ωB97M-V//ωB97X-D3(BJ) run on SiCl(OH)2⁻(g) → Si(OH)2(g) + Cl⁻(g) (remark: not checked against measurements) finished: dissociation energy at 0 K = 1.15 eV
ωB97M-V//ωB97X-D3(BJ) run on gas-phase reaction ZrCl4(C2H4)⁻ → ZrCl3(C2H4)⁻ + Cl (remark: not checked against measurements) finished: dissociation energy at 0 K = 3.57 eV
ωB97M-V//ωB97X-D3(BJ) run on the gas-phase dissociation Mo(NtBu)2H⁻ → Mo(NtBu)H⁻ + NtBu (remark: not checked against measurements; a ground state's spin is unsure) finished: dissociation energy at 0 K = 5.17 eV
ωB97M-V//ωB97X-D3(BJ) run on the gas-phase dissociation SiFClBr2⁻ → SiClBr2 + F⁻ (remark: not checked against measurements) finished: dissociation energy at 0 K = 4.14 eV
ωB97M-V//ωB97X-D3(BJ) run on gas-phase dissociation Sn(OH)(OiPr)⁺ → Sn(OH)⁺ + OiPr (remark: not checked against measurements) finished: dissociation energy at 0 K = 1.47 eV
ωB97M-V//ωB97X-D3(BJ) run on the gas-phase dissociation SiMe3(Me-amd)⁺ → SiMe2(Me-amd)⁺ + CH3, Me-amd: N,N'-dimethylacetamidinato (remark: not checked against measurements) finished: dissociation energy at 0 K = 0.15 eV
ωB97M-V//ωB97X-D3(BJ) run on gas-phase dissociation PCl2(OEt)⁺ → PCl2⁺ + OEt (remark: not checked against measurements; a structure keeps a stray imaginary mode) finished: dissociation energy at 0 K = 3.01 eV
ωB97M-V//ωB97X-D3(BJ) run on gas-phase dissociation CF2=CH⁺ → C2HF + F⁺, parent molecule: 2,2-difluorovinyl radical (remark: not checked against measurements; a ground state's spin is unsure) finished: dissociation energy at 0 K = 10.05 eV
ωB97M-V//ωB97X-D3(BJ) run on gas-phase dissociation SnMe(NMe2)2⁺ → Sn(NMe2)2⁺ + CH3 (remark: not checked against measurements) finished: dissociation energy at 0 K = 2.01 eV
ωB97M-V//ωB97X-D3(BJ) run on the gas-phase dissociation CHFI2⁺ (rearranged) → CHI2⁺ + F (remark: not checked against measurements) finished: dissociation energy at 0 K = 2.99 eV
ωB97M-V//ωB97X-D3(BJ) run on gas-phase dissociation AsPhCl2⁻ → AsPhCl + Cl⁻ (remark: not checked against measurements) finished: dissociation energy at 0 K = 1.17 eV
ωB97M-V//ωB97X-D3(BJ) run on the gas-phase dissociation InMe(OEt)⁺ → In(OEt) + CH3⁺ (remark: not checked against measurements) finished: dissociation energy at 0 K = 4.01 eV
ωB97M-V//ωB97X-D3(BJ) run on loss of Cl⁺ from gas-phase SnFCl2⁺ leaving neutral SnFCl (remark: not checked against measurements) finished: dissociation energy at 0 K = 5.66 eV
ωB97M-V//ωB97X-D3(BJ) run on gas-phase dissociation PH(tBu)⁺ (rearranged) → PH⁺ + tBu (remark: not checked against measurements) finished: dissociation energy at 0 K = 5.89 eV
ωB97M-V//ωB97X-D3(BJ) run on gas-phase dissociation Fe(CO)3(NCMe)⁺ → Fe(CO)3⁺ + MeCN, NCMe: acetonitrile (remark: not checked against measurements; far from the other functionals; a ground state's spin is unsure) finished: dissociation energy at 0 K = 1.95 eV
ωB97M-V//ωB97X-D3(BJ) run on [Cu(NH2)]⁺ → [NH2]⁺ + Cu (gas phase) (remark: not checked against measurements) finished: dissociation energy at 0 K = 5.80 eV
ωB97M-V//ωB97X-D3(BJ) run on IrHF2⁺ + F dissociation pathway of isolated IrHF3⁺ (remark: not checked against measurements) finished: dissociation energy at 0 K = 2.99 eV
ωB97M-V//ωB97X-D3(BJ) run on the gas-phase dissociation GaCl2(OtBu)⁺ → GaCl2 + OtBu⁺ (rearranged) (remark: not checked against measurements) finished: dissociation energy at 0 K = 0.06 eV
ωB97M-V//ωB97X-D3(BJ) run on gas-phase dissociation SnCl4(PMe3)⁻ → SnCl3(PMe3)⁻ + Cl (remark: not checked against measurements) finished: dissociation energy at 0 K = 2.02 eV
ωB97M-V//ωB97X-D3(BJ) run on the gas-phase dissociation SeCl(NEtMe)⁻ (in loosely held pieces) → Se(NEtMe)⁻ + Cl (remark: not checked against measurements) finished: dissociation energy at 0 K = 2.80 eV
ωB97M-V//ωB97X-D3(BJ) run on the gas-phase dissociation WOBr2⁺ → WOBr⁺ + Br (remark: not checked against measurements) finished: dissociation energy at 0 K = 3.78 eV
ωB97M-V//ωB97X-D3(BJ) run on loss of O⁺ from gas-phase TeO(OH)2⁺ leaving neutral Te(OH)2 (remark: not checked against measurements) finished: dissociation energy at 0 K = 7.85 eV
ωB97M-V//ωB97X-D3(BJ) run on gas-phase dissociation Ge(OMe)⁻ → Ge⁻ + OCH3 (remark: not checked against measurements) finished: dissociation energy at 0 K = 3.08 eV
ωB97M-V//ωB97X-D3(BJ) run on the gas-phase dissociation SnH3(OSiMe3)⁺ → SnH2(OSiMe3) + H⁺ (remark: not checked against measurements) finished: dissociation energy at 0 K = 7.74 eV